{"compound": "C16H24Cl4CuN2", "space_group": "No. 5", "method": "r2SCAN+D3(BJ)", "remark": "doubtful", "hole mass (harmonic mean over directions) [m_e]": 7.647}
{"compound": "intermetallic RuRhCo2Al4", "space_group": "No. 139", "system": "biaxially strained by -0.75% in the (001) plane", "method": "SCAN+rVV10", "density of states within about 0.2 eV of the Fermi level [states/eV per atom]": 0.236}
{"compound": "InGa5AsSb5", "space_group": "No. 156", "method": "SevenNet-l3i5 (machine-learned potential)", "remark": "without LO-TO splitting", "top optical phonon [cm⁻¹]": 220}
{"compound": "Ag3CuSe2 (silver copper selenide)", "space_group": "No. 155", "method": "HSE03", "calculated smallest direct gap [eV]": 0.606}
{"compound": "SrSi4O9", "space_group": "No. 5", "method": "DFT (PBEsol)", "bulk modulus [GPa]": 149}
{"compound": "intermetallic Ta2WMo6", "space_group": "No. 12", "system": "ε_[001] = +2%, uniaxial", "method": "DFT (r2SCAN)", "density of states within about 0.2 eV of the Fermi level [states/eV per atom]": 0.460, "energy relative to the unstrained cell [meV/atom]": 5.916, "uniaxial stress, positive in tension [GPa]": 5.921}
{"compound": "intermetallic VRe", "space_group": "No. 11", "system": "applied [010]–[100] shear of +1.5%", "method": "hybrid DFT (HSE06)", "density of states within about 0.2 eV of the Fermi level [states/eV per atom]": 0.403, "mean Fermi velocity [10⁵ m/s]": 6.421}
{"compound": "Na2LaSbSe4", "space_group": "No. 10", "method": "DFT (PBEsol)", "remark": "doubtful", "mean electron mass [electron masses]": 0.24}